Calculated properties

Compound  Space group  System  Functional  Cell volume per atom [Å^3/atom]
Cs1 K1 Mg4 Rb2 Sb4  I4mm  -  r²SCAN+D3(BJ)-ATM+SOC  33.6
Ta5Pt  Cmmm  -  HSEsol  17.0
Y3IrAg2  P-3m1  -  hybrid DFT (HSE06)  22.4
In2 La2 O2 S1 Se3  Pmc2₁  -  r²SCAN+D3(BJ)  21.2
As1 At3  R3̄  pressure: 3 GPa  r²SCAN+D3(BJ)  35.2
Br1 Cl2 K1  R3̄m  -  DFT-LDA  36.9
Sc4PSb3  Cmmm  -  mBEEF  23.6
ordered Mg₀.₅Zn₀.₅S  Cm  -  MACE-MPA-0 (machine-learned potential)  21.7
Al3GaN4  P-4m2  -  MACE-MPA-0 (machine-learned potential)  10.9
Ag3 Au1 La2 Si4  C222  pressure: 4.5 GPa  DFT (PBEsol)  18.4
Bi3 Cd2 Li4 Mg2 Sb1  Fmm2  -  DFT (r2SCAN)  25.9
Mg4 Ni1 Rh1  P4/mmm  -  DFT (PBEsol)  16.6